At the optB86b-vdW level, a bilayer of boron phosphide on WSSe (S-W-Se from the bottom) in AbA Ab stacking (sites lettered from the bottom, anions in capitals, strained to a common lattice) (remark: not checked against measurements; sensitive to the choice of valence shells) shows an energy relative to AbA Bc stacking of 48.84 meV per unit cell and an interlayer spacing between the facing atomic planes of 3.708 Å.